Compound & Space group & Theory & Remark & Result \\
\hline
Sr₃Al₂Si₂ & Immm & HSE06+SOC & - & undoped Seebeck coefficient with scattering by density of states (900 K) 0 μV/K \\
Zr6O11 & Pmm2 & r2SCAN+SOC & The undoped crystal's own electrons and holes change the coefficient by 10 μV/K or more up to 10¹⁸ per cm³ at 600 K and up to 10¹⁹ at 900 K, and the second set's often at heavier doping and lower temperature too. Those values hang on the gap, and on giving electrons and holes the same relaxation time. r2SCAN usually makes a gap too narrow. HSE06 gives these bands a gap of 1.15 eV & undoped Seebeck coefficient with scattering by density of states (300 K) 254 μV/K \\
NaCuZrS₃ & Cmcm & HSE06+SOC & - & undoped Seebeck coefficient with scattering by density of states (600 K) 336 μV/K \\
BeZnSn₂As₄ & I4̄2m & r2SCAN+SOC & The undoped crystal's own electrons and holes change the coefficient by 10 μV/K or more up to 10¹⁸ per cm³ at 600 K and up to 10¹⁹ at 900 K, and the second set's often at heavier doping and lower temperature too. Those values, of which some even have their sign reversed, hang on the gap, and on giving electrons and holes the same relaxation time. r2SCAN usually makes a gap too narrow. HSE06 gives these bands a gap of 0.73 eV & undoped Seebeck coefficient with scattering by density of states (300 K) -177 μV/K \\